Calculated properties

optB86b-vdW gives the (100) face of GaAl2As3 (space group #31) (8.0 Å film) an ionization energy of 5.38 eV.
PBEsol gives the (100) surface of Ba2TiSe4 (space group I4/mmm) (4.9 Å film) an ionization energy of 4.51 eV.
vdW-DF2 gives a free-standing 2D crystal of Pt3NiO8 (space group #166) (1 layer) an ionization energy of 7.64 eV.
HSE06 gives the (100) face of K4H3F (space group #139) (5.5 Å film) an ionization energy of 4.44 eV.
LDA predicts that the (010) face of AgTlS (space group #62) (6.5 Å film) has an ionization energy of 5.15 eV.
HLE16 predicts that the (11-20) face of ordered Mg0.8Cd0.2Te (space group #160) (6.8 Å film) has an ionization energy of 6.79 eV.
r2SCAN+rVV10 gives a sheet of AuTlBr4 (space group C2/m) (4 layers) an ionization energy of 6.91 eV.
r2SCAN gives the (110) surface of MgCdTe2 (space group Pmc21) (11.9 Å film) an ionization energy of 5.82 eV.
r2SCAN+D3(BJ)-ATM gives the (100) face of AcOBr (space group #129) (4.3 Å film) an ionization energy of 6.78 eV.
LDA gives the (100) face of Cs2HgSnTe4 (space group #121) (13.5 Å film) an ionization energy of 5.19 eV.
MS-PBEl gives the (010) face of Mg2GeO4 (space group #55) (9.0 Å film) an ionization energy of 6.53 eV.
PBEsol predicts that the (001) face of PbClBr (space group #62) (13.7 Å film) has an ionization energy of 6.56 eV.
LDA gives the (0001) face of ilmenite ZnSnO3 (4.7 Å film) an ionization energy of 7.17 eV.
r2SCAN predicts that a (010) slab of Rb2AgNbS4 (about 14 Å thick, with Se for the outermost S) has an ionization energy of 5.05 eV.
optPBE-vdW predicts that a free-standing 2D crystal of C3NH5Br (space group #2) (2 layers) has an ionization energy of 6.89 eV.
LDA gives the (100) face of HfZrN2O (space group #107) (6.0 Å film) an ionization energy of 4.71 eV.
r2SCAN+D3(BJ) gives a sheet of InSeF (space group C2/m) (1 layer) an ionization energy of 6.36 eV.
TASK gives the (110) face of CsHgBrI2 (space group #11) (10.2 Å film) an ionization energy of 6.78 eV.
r2SCAN+SOC predicts that the (110) face of Al2SiTe (space group #122) (18.9 Å film) has an ionization energy of 5.09 eV.
rSCAN gives a sheet of C2N2H5Cl (space group Cmc21) (2 layers) (remark: doubtful) an ionization energy of 7.76 eV.
r2SCAN predicts that the (110) face of AlVO4 (space group #63) (13.6 Å film) has an ionization energy of 8.05 eV.
SOGGA predicts that the (100) face of melilite-type Ba2CuGe2O7 (4.2 Å film) has an ionization energy of 4.48 eV.
r2SCAN+rVV10+SOC predicts that a free-standing 2D crystal of Li2ThBr6 (space group #162) (1 layer) has an ionization energy of 7.79 eV.
LDA gives a free-standing 2D crystal of SrHI an ionization energy of 6.53 eV.